When CH3CH2C(a) → CH3CHC(a) + H(a) on the Ir(111) facet is calculated with rev-vdW-DF2 (remark: this method missed its lab check), the ETS − EIS, with the adsorbed reactant as initial state is 0.79 eV.
We ran r2SCAN+rVV10//rev-vdW-DF2 on CHCHO(a) → C2H2(a) + O(a) on the Ru(10-15) facet (remark: the same calculation in rev-vdW-DF2 missed its lab check) and found that its ETS − EIS, with the adsorbed reactant as initial state is 0.71 eV.
When the reaction Ir(CH3C(O)CHC(CH2)O)* → Ir* + CH3C(O)CHC(CH2)O* on Al/Ir-terminated IrAl(110) is calculated with optB88-vdW//rev-vdW-DF2 (remark: the same calculation in rev-vdW-DF2 missed its lab check; an earlier saddle may be higher; the saddle is mainly another motion than the bond's breaking), the ETS − EIS, with the adsorbed reactant as initial state is 1.26 eV.
We ran rev-vdW-DF2 on CH3CH2CH2CH2* dissociation into CH3CH2CH2CH* and H* on the Si-terminated C49-TiSi2(021) surface (a < c < b) (remark: this method missed its lab check) and found that its ETS − EIS, with the adsorbed reactant as initial state is 0.94 eV.
We ran r2SCAN+rVV10//rev-vdW-DF2 on the reaction Ta(HCl)(NH)Cl3* → Ta(NH)Cl3* + HCl* on N-terminated ε-TaN(10-11) (remark: the same calculation in rev-vdW-DF2 missed its lab check; a reactant or product has no intact minimum) and found that its ETS − EIS, with the adsorbed reactant as initial state is 0.07 eV.
When Rh(CH2CHCH2)(CO)2(ads) → Rh(CH2CHCH2)(CO)(ads) + CO(ads) on Rh(111) is calculated with r2SCAN+rVV10//rev-vdW-DF2 (remark: the same calculation in rev-vdW-DF2 missed its lab check; the slab's lower magnetic state isn't used), the ETS − EIS, with the adsorbed reactant as initial state is 0.24 eV and the ETS − E(gas-phase reactant) is -3.54 eV.
When CH3C(NH)NH2(a) → CH3C(N)NH2(a) + H(a) on the Co(0001) facet is calculated with optB88-vdW//rev-vdW-DF2 (remark: the same calculation in rev-vdW-DF2 missed its lab check), the ETS − EIS, with the adsorbed reactant as initial state is 0.82 eV and the ETS − E(gas-phase reactant) is -0.65 eV.
When MoOF4* → MoF4* + O* on Mo(110) precovered with 8.0 O/nm² (slab cell with a surface area of 1.12 nm²) is calculated with optB88-vdW//rev-vdW-DF2 (remark: the same calculation in rev-vdW-DF2 missed its lab check on clean surfaces' barriers; the layer rearranges into a higher form than its reference, and a lower one may exist), the ETS − EIS, with the adsorbed reactant as initial state is 0.04 eV, the activation barrier for the back reaction starting from separately adsorbed products is 0.71 eV, the ETS − E(gas-phase reactant) is -2.25 eV and the transition-state destabilization relative to the clean surface, both energies referenced to the gas (positive = less stable) is 1.34 eV.
When SiIOC(CH3)(CHC(CH3)(O))* → acac* + SiI* on the Si-terminated PtSi(011) surface (b < a < c) (acac: acetylacetonate) is calculated with r2SCAN+rVV10//rev-vdW-DF2 (remark: the same calculation in rev-vdW-DF2 missed its lab check; a much lower path may exist), the ETS − EIS, with the adsorbed reactant as initial state is 1.94 eV.
When the reaction CH* → C* + H* on Si-terminated HfSi(210) (axes b < c < a) is calculated with optB88-vdW//rev-vdW-DF2 (remark: the same calculation in rev-vdW-DF2 missed its lab check), the ETS − EIS, with the adsorbed reactant as initial state is 1.73 eV.
When SiF2I2* dissociation to SiF2I* + I* on Si-terminated IrSi(011) (cell axes ordered b < a < c) is calculated with optB88-vdW//rev-vdW-DF2 (remark: the same calculation in rev-vdW-DF2 missed its lab check), the ETS − EIS, with the adsorbed reactant as initial state is 0.19 eV and the ETS − E(gas-phase reactant) is -0.54 eV.
When the reaction CHCHCHCCH* → CHCCHCHC* + H* on Si-terminated NbSi2(10-12) is calculated with rev-vdW-DF2 (remark: this method missed its lab check), the ETS − EIS, with the adsorbed reactant as initial state is 0.85 eV.
We ran RPBE//rev-vdW-DF2 on WO2Br(a) → WOBr(a) + O(a) on the W(110) facet and found that its ETS − EIS, with the adsorbed reactant as initial state is 0.13 eV.
We ran optB88-vdW//rev-vdW-DF2 on NO_ad → N_ad + O_ad on RhSi(011) (MnP-type, Si-terminated, axes b < a < c) (remark: the same calculation in rev-vdW-DF2 missed its lab check) and found that its ETS − EIS, with the adsorbed reactant as initial state is 0.35 eV.
We ran optB88-vdW//rev-vdW-DF2 on the elementary step SiCl2CH3* + * → CH3* + SiCl2* on Si-terminated CoSi2(111) (remark: the same calculation in rev-vdW-DF2 missed its lab check) and found that its ETS − EIS, with the adsorbed reactant as initial state is 0.95 eV.
When CHCHCHCCH(a) → CHCCHCHC(a) + H(a) on the Cu(111) facet is calculated with RPBE//rev-vdW-DF2, the ETS − EIS, with the adsorbed reactant as initial state is 1.18 eV.
We ran r2SCAN+rVV10//rev-vdW-DF2 on the reaction AlH3F* → AlH3* + F* on Al/Rh-terminated RhAl(110) (remark: the same calculation in rev-vdW-DF2 missed its lab check) and found that its ETS − EIS, with the adsorbed reactant as initial state is 1.25 eV.
When the reaction Al(iPr-amd)(C2H5)2* → Al(C2H5)2* + iPr-amd* on Al/Ni-terminated NiAl(110) (iPr-amd: N,N'-diisopropylacetamidinate) is calculated with r2SCAN+rVV10//rev-vdW-DF2 (remark: the same calculation in rev-vdW-DF2 missed its lab check; a much lower path may exist; DFT didn't follow the whole path), the ETS − EIS, with the adsorbed reactant as initial state is 1.03 eV and the ETS − E(gas-phase reactant) is 0.04 eV.
When the elementary step SiH3CH3* + * → CH3* + SiH3* on Si-terminated NiSi2(111) is calculated with r2SCAN+rVV10//rev-vdW-DF2 (remark: the same calculation in rev-vdW-DF2 missed its lab check), the ETS − EIS, with the adsorbed reactant as initial state is 1.58 eV and the ETS − E(gas-phase reactant) is 1.30 eV.
We ran r2SCAN+rVV10//rev-vdW-DF2 on the reaction Al(N(CH3)2)3F* → Al(N(CH3)2)2F* + N(CH3)2* on Al-terminated γ-TiAl(110) (remark: the same calculation in rev-vdW-DF2 missed its lab check; the slab's lower magnetic state isn't used) and found that its ETS − EIS, with the adsorbed reactant as initial state is 0.58 eV.
When SiBrCl2* → SiBrCl* + Cl* on Si-terminated TiSi(210) (b < c < a) is calculated with rev-vdW-DF2 (remark: this method missed its lab check), the ETS − EIS, with the adsorbed reactant as initial state is 0.13 eV.
When the reaction CH2NH2* → CH2* + NH2* on Mo/N-terminated β-Mo2N(001) is calculated with optB88-vdW//rev-vdW-DF2 (remark: the same calculation in rev-vdW-DF2 missed its lab check; the program warned about an electronic state), the ETS − EIS, with the adsorbed reactant as initial state is 1.20 eV.
When the reaction AlFI2* → AlI2* + F* on Al-terminated Al3Ti(110) is calculated with rev-vdW-DF2 (remark: this method missed its lab check), the ETS − EIS, with the adsorbed reactant as initial state is 0.52 eV and the ETS − E(gas-phase reactant) is -1.88 eV.
When the reaction cyclo[C(CH2CH3)(SiI3)CHCHCHCH]* → cyclo[C(CH2CH3)(SiI2)CHCHCHCH]* + I* on Ni/Si-terminated NiSi(111) is calculated with rev-vdW-DF2 (remark: this method missed its lab check; the barrier may be too low, as DFT didn't follow the whole path), the ETS − EIS, with the adsorbed reactant as initial state is 0.60 eV and the ETS − E(gas-phase reactant) is -1.28 eV.
When Al(CH2CHCH2)(CH3)(a) → Al(CH3)(a) + CH2CHCH2(a), CoAl(110), Al/Co termination is calculated with optB88-vdW//rev-vdW-DF2 (remark: the same calculation in rev-vdW-DF2 missed its lab check), the ETS − EIS, with the adsorbed reactant as initial state is 0.17 eV.
When the dissociation of adsorbed Mo(CO)5 into adsorbed Mo(CO)4 and CO on Si-terminated hexagonal MoSi2(10-11) is calculated with rev-vdW-DF2 (remark: this method missed its lab check; the surface itself rearranges), the ETS − EIS, with the adsorbed reactant as initial state is 0.35 eV.
When the reaction BO* → B* + O* on Si-terminated tetragonal WSi2(112) is calculated with rev-vdW-DF2 (remark: this method missed its lab check; the surface itself rearranges; a lower path, on which other bonds change too, may exist; the barrier may be too low, as DFT didn't follow the whole path), the ETS − EIS, with the adsorbed reactant as initial state is 1.68 eV.
We ran optB88-vdW//rev-vdW-DF2 on splitting of chemisorbed AlBr2Cl into adsorbed AlBrCl and a bromine adatom on Al-terminated Al3Ta(110) (remark: the same calculation in rev-vdW-DF2 missed its lab check) and found that its ETS − EIS, with the adsorbed reactant as initial state is 0.42 eV and its ETS − E(gas-phase reactant) is -1.96 eV.
We ran r2SCAN+rVV10//rev-vdW-DF2 on the reaction Hf(N(CH3)2)(NH2)* → Hf(N(CH3)2)(NH)* + H* on Hf/N-terminated HfN(100) (remark: the same calculation in rev-vdW-DF2 missed its lab check; the program warned about an electronic state; the barrier may be too low, as DFT didn't follow the whole path) and found that its ETS − EIS, with the adsorbed reactant as initial state is 0.84 eV.
We ran RPBE//rev-vdW-DF2 on the reaction BHCl* → BH* + Cl* on Ni(111) (remark: the saddle has no imaginary mode on a rigid slab) and found that its ETS − EIS, with the adsorbed reactant as initial state is 0.64 eV.
When Al(C2H5)3* dissociation to Al(C2H5)2* and C2H5* on the Al-terminated θ-CuAl2(001) surface at an acac precoverage of 2.2 nm⁻² (1.83 nm² cell, acac: acetylacetonate) is calculated with RPBE//rev-vdW-DF2 (remark: the surface itself rearranges; the layer rearranges into a higher form than its reference, and a lower one may exist; the layer has a lower arrangement that the search missed; only an estimate, as no saddle converged; the reactant is unbound in this method, so this means little), the ETS − EIS, with the adsorbed reactant as initial state is 1.01 eV.
We ran rev-vdW-DF2 on the splitting of an adsorbed N2H4 molecule into 2 NH2 adspecies on N/Ti-terminated TiN(100) (remark: this method missed its lab check) and found that its ETS − EIS, with the adsorbed reactant as initial state is 0.41 eV and its ETS − E(gas-phase reactant) is -0.68 eV.